gas-phase oxidative addition WCp2 + H2O → WHCp2(OH) by ωB97X-D3(BJ) => activation entropy at 298 K and 1 bar (from separated reactants, triplet path) -140.5 J/(mol K), zero-point contribution to the activation enthalpy (from separated reactants, triplet path) -2.0 kJ/mol
vapor-phase conversion of NbBr<sub>5</sub> and Si<sub>2</sub>H<sub>6</sub> into NbHBr<sub>4</sub> and SiH<sub>3</sub>SiH<sub>2</sub>Br by exchange of ligands by ωB97X-D3(BJ) => activation entropy at 298 K and 1 bar (from separated reactants, singlet path) -165.4 J/(mol K), zero-point contribution to the activation enthalpy (from separated reactants, singlet path) 5.5 kJ/mol
gas-phase oxidative addition Rh(C2H4)(acac) + NH3 → RhH(C2H4)(acac)(NH2), acac: acetylacetonate by ωB97X-D3(BJ) => activation entropy at 298 K and 1 bar (from separated reactants, singlet path) -156.0 J/(mol K), zero-point contribution to the activation enthalpy (from separated reactants, singlet path) 0.1 kJ/mol
the gas-phase oxidative addition Ru(cymene) + NH3 → RuH(cymene)(NH2), cymene: p-cymene by ωB97X-D3(BJ) (ωB97X-V for some structures) => activation entropy at 298 K and 1 bar (from separated reactants, triplet path) -143.6 J/(mol K), zero-point contribution to the activation enthalpy (from separated reactants, triplet path) -4.8 kJ/mol
gas-phase silylation reaction ZrCl<sub>4</sub> + SiH<sub>2</sub>Cl<sub>2</sub> → Zr(SiHCl<sub>2</sub>)Cl<sub>3</sub> + HCl by ωB97X-D3(BJ) => activation entropy at 298 K and 1 bar (from separated reactants, singlet path) -158.7 J/(mol K), zero-point contribution to the activation enthalpy (from separated reactants, singlet path) -4.5 kJ/mol
homogeneous gas-phase protolytic reaction between SiCl(CH<sub>3</sub>)<sub>3</sub> and HCOOH producing SiCl(CH<sub>3</sub>)<sub>2</sub>(OCHO) and CH<sub>4</sub> by ωB97X-D3(BJ) => activation entropy at 298 K and 1 bar (from separated reactants, singlet path) -180.9 J/(mol K), zero-point contribution to the activation enthalpy (from separated reactants, singlet path) -2.1 kJ/mol
vapor-phase conversion of MoF<sub>6</sub> and Zn(C<sub>2</sub>H<sub>5</sub>)<sub>2</sub> into Mo(C<sub>2</sub>H<sub>5</sub>)F<sub>5</sub> and Zn(C<sub>2</sub>H<sub>5</sub>)F by exchange of ligands by ωB97X-D3(BJ) => activation entropy at 298 K and 1 bar (from separated reactants, singlet path) -180.1 J/(mol K), zero-point contribution to the activation enthalpy (from separated reactants, singlet path) 5.4 kJ/mol
the gas-phase reaction MoO2Br2 + Si(NH2)(OSiH3)3 → MoO(NHSi(OSiH3)3)(OH)Br2, second reactant: a molecular model of an amino group on oxide; surface modeled: silicon oxynitride by ωB97X-D3(BJ) (remark: another of the model's groups binds in the highest saddle, which may lie too low) => activation entropy at 298 K and 1 bar (from separated reactants, singlet path) -233.5 J/(mol K), zero-point contribution to the activation enthalpy (from separated reactants, singlet path) -2.6 kJ/mol
gas-phase reaction Si(OCH3)3(CH2CH2CH3) + B(OH)(OSiH3)2 → Si(OCH3)2(CH2CH2CH3)(OB(OSiH3)2) + CH3OH, second reactant: a molecular model of boron's hydroxyl; surface modeled: silica by ωB97X-D3(BJ) => activation entropy at 298 K and 1 bar (from separated reactants, singlet path) -209.0 J/(mol K), zero-point contribution to the activation enthalpy (from separated reactants, singlet path) -0.2 kJ/mol
gas-phase reaction MoF6 + Si(NH2)4 → Mo(NH2)F5 + SiF(NH2)3, second reactant: a molecular model of an amino group; surface modeled: silicon nitride by ωB97X-D3(BJ) => activation entropy at 298 K and 1 bar (from separated reactants, singlet path) -183.2 J/(mol K), zero-point contribution to the activation enthalpy (from separated reactants, singlet path) 13.3 kJ/mol
homogeneous gas reaction SiH(CH<sub>3</sub>)<sub>3</sub> + OH → SiH(CH<sub>2</sub>)(CH<sub>3</sub>)<sub>2</sub> + H<sub>2</sub>O (abstraction route) by ωB97X-D3(BJ) => activation entropy at 298 K and 1 bar (from separated reactants, doublet path) -120.1 J/(mol K), zero-point contribution to the activation enthalpy (from separated reactants, doublet path) -5.3 kJ/mol
gas-phase reaction Ru(chd)(CO)2 + HOSiH2OSiH2OH → RuH(OSiH2OSiH2OH)(chd)(CO)2, second reactant: a molecular model of a pair of neighbouring silanols; surface modeled: silica; chd: 1,3-cyclohexadiene by ωB97X-D3(BJ) => activation entropy at 298 K and 1 bar (from separated reactants, singlet path) -201.3 J/(mol K), zero-point contribution to the activation enthalpy (from separated reactants, singlet path) -7.3 kJ/mol